First-principles data

r2SCAN predicts that the (110) chalcopyrite BeSiAs2 surface (thickness t = 7.5 Å) has a mean nearest-neighbour distance of 2.252 angstrom, a film thickness (nucleus to nucleus) of 6.165 angstrom and a shortest nearest-neighbor distance of 2.193 angstrom. PBE predicts that ScNbSi4 (scandium niobium silicide) [No. 38] has a unit-cell edge length a of 3.628 angstrom, a unit cell dimension b of 3.638 angstrom, a unit-cell parameter c of 14.35 angstrom, a density of 4.386 g/cm³, a mean nearest-neighbour distance of 2.545 angstrom and a shortest nearest-neighbor distance of 2.397 angstrom. PBE+D3(BJ) predicts that a sheet of ordered SnS1.75Se0.25 [No. 6] (1-layer slab) has a cleavage energy of 0.3 J m-2. PBE predicts that Cd2AlCr3S8 (cadmium aluminum chromium sulfide) [No. 166] has a longitudinal wave speed c_L in a polycrystal of 5.594 km s⁻¹, a transverse wave speed c_T in a polycrystalline solid of 2.875 km s⁻¹ and a Debye temperature derived from elastic moduli of 355.3 K.